DFT results

| crystal | space group | case | functional | remark | result |
|---|---|---|---|---|---|
| Ge(SeO3)2 | P21/c | F on O's site, site 4e at 0.29 0.71 0.59, in the growth that favours it most | r²SCAN with HSE06 band edges | - | E_form at the VBM (q = +1) -1.76 eV; E_form at the VBM (q = 0) 0.93 eV; E_form at the VBM (q = -1) 5.12 eV |
| Sc4IrZnGa2 | R-3m | (10-11) surface, ending in half a plane of Zn over Sc | r2SCAN | - | azimuthally averaged tensile surface stress 1.2 N/m |
| (100)-oriented cubic ordered Sn0.125Ge0.875 surface | P-43m, #215 | SnGe termination above 2 Ge and, on the other side, 2 Ge termination above 2 Ge and 2 Ge | r2SCAN | - | surface energy averaged over both terminations 0.99 J/m²; average isotropic surface stress (positive = tensile) 1.1 N/m |
| triclinic LiH2C5O4 | P-1, #2 | neutral H-site vacancy, Wyckoff position 2i (0.35, 0.44, 0.33), H-rich limit | r2SCAN | - | defect formation energy (no ionic relaxation) 2.68 eV; total moment difference (final − initial) 1 Bohr magnetons |
| AgGaSiS4 | I-4 | Mg on Ga's site | r²SCAN with HSE06 band edges | further charges may be stable | number of unpaired spins in charge state 0 1; number of unpaired spins in charge state -1 0.00 |
| (010)-oriented triclinic C7H9Cl4Hg2NO surface | P-1, #2 | Hg termination above Cl | r²SCAN+rVV10 | - | outward shift δz of outer Hg atoms with respect to mid-slab -0.85 angstrom |
| monoclinic InCdAgS3 | Cm, #8 | F substituting for S, at (0.5, 0, 0.25), Wyckoff 2a | r²SCAN+rVV10 with HSE06 band edges | - | (+1/0) level relative to the valence band maximum 1.23 eV; (+1/0) level's depth below the conduction band minimum 0.02 eV |
| monoclinic Al2SrGeO6 | C2/c, #15 | N substituting for O, on the 8f position with (x, y, z) = (0.14, 0.21, 0.7) | DD-RSH-CAM | - | (+1/0) level relative to the valence band maximum 2.95 eV; (+1/0) level's depth below the conduction band minimum 5.18 eV; (0/-1) level relative to the valence band maximum 4.74 eV; (0/-1) level's depth below the conduction band minimum 3.38 eV |
| 3R-WS2 | R3m, #160 | Cl substituting for S, Wyckoff position 3a at (0, 0, 0.42), chemical potentials most favourable to the defect | r²SCAN+rVV10 with HSE06 band edges | - | formation energy ΔEf with the Fermi level at the center of the bandgap 1.26 eV |
| h-BN | P63/mmc | Al on B's site next to N on B's site | r2SCAN | - | binding energy for Al_B⁰ + N_B⁺¹ ⇌ (Al_B–N_B)⁺¹ (positive if bound) 0.53 eV; binding energy for Al_B⁰ + N_B⁰ ⇌ (Al_B–N_B)⁰ (positive if bound) 0.25 eV |
| tetragonal ZnBeGe2As4 | I-4, #82 | Al substituting for Ge, at (0, 0, 0.5) on the 2b Wyckoff position | r²SCAN with HSE06 band edges | - | (0/-1) level relative to the valence band maximum 0.03 eV; (0/-1) level's depth below the conduction band minimum 1.28 eV |
| Ba2NbWO6 | Fm-3m | Nb and W on each other's sites, charge: 0 | r²SCAN+U | - | ΔE for site exchange of a nearby atom pair 0.89 eV |
| CrVO4-type InPO4 | Cmcm | self-trapped hole | r2SCAN | - | stabilisation energy of the self-trapped state 0.65 eV; energy level above the valence band maximum 2.00 eV; structural distortion energy ΔE_dist 1.35 eV; hopping barrier 0.06 eV |
| cubic ordered CdTe0.25Se0.75 | P-43m, #215 | Li substituting for Cd | DD-RSH-CAM | further charges may be stable | (+1/-1) level relative to the valence band maximum 0.41 eV; (+1/-1) level's depth below the conduction band minimum 1.43 eV |
| orthorhombic Hg2AgBS4 | Pmn2_1, #31 | S-on-B antisite defect | r²SCAN with HSE06 band edges | further charges may be stable | zero-phonon line for hole capture in charge state 0 0.91 eV; Franck–Condon relaxation energy on hole trapping by the 0 charge state 0.42 eV; ⟨ħω⟩ (h⁺ capture, initial q = 0) 19 meV; classical nonradiative hole-trapping barrier (defect charge 0 before capture) 0.14 eV; PL band maximum ħω_max for radiative capture of a VBM hole in charge state 0 0.49 eV; free-to-bound emission linewidth at 300 K (hole capture in charge state 0) 0.36 eV |
| (011)-oriented monoclinic Ba3Sb4O surface | P2_1/c, #14 | Sb termination above Sb, from the bulk band edges | r²SCAN+rVV10 | - | CBM depth below vacuum 3.94 eV |
| rhombohedral TbKS2 | R-3m, #166 | Tm substituting for Tb | r²SCAN+rVV10 with HSE06 band edges | 4f levels left out | (+1/0) level relative to the valence band maximum 0.01 eV; (+1/0) level's depth below the conduction band minimum 3.19 eV |
| eta carbide (Fe2C) | - | interchange of one C atom and one Fe atom, charge: 0 | r2SCAN | ends as another defect, in which an exchanged atom lies far from the site that it was given | ΔE for site exchange of a nearby atom pair 4.08 eV |
| tetragonal Ir4YB4 | P4_2/n, #86 | neutral Ir-site vacancy, Ir-rich | r2SCAN | - | defect formation energy (no ionic relaxation) 3.03 eV; total moment difference (final − initial) 0.0 Bohr magnetons |
| C14H20CoCuN4O12 | P-1 | (10-2) surface, ending in half a plane of H2O2 over H, from the bulk band edges | HSE06 | - | ionization energy 5.97 eV |
| monoclinic Bi2BaO4 | C2/m, #12 | Bi self-interstitial | DD-RSH-CAM | - | (+3/+1) level relative to the valence band maximum 2.82 eV; (+3/+1) level's depth below the conduction band minimum 1.72 eV |
| orthorhombic InAsSe3 | Cmc2_1, #36 | As self-interstitial | r²SCAN+rVV10 with HSE06 band edges | further charges may be stable | (+3/+1) level relative to the valence band maximum 0.49 eV; (+3/+1) level's depth below the conduction band minimum 0.73 eV; (+1/-1) level relative to the valence band maximum 0.86 eV; (+1/-1) level's depth below the conduction band minimum 0.36 eV |
| cubic Cu2O | Pn-3m, #224 | Cl–Zn defect pair (Cl_O–Zn_Cu) | HSE06 | the host may rearrange around Cl_O–Zn_Cu(-2); the host may rearrange around Cl_O(-1) | binding energy for Fermi level at the conduction band minimum (positive if bound) 0.90 eV |
| (001)-oriented tetragonal CuAgPSe4 surface | I-4, #82 | 2 Se termination above AgCu | r²SCAN+rVV10 | - | workfunction 5.36 eV |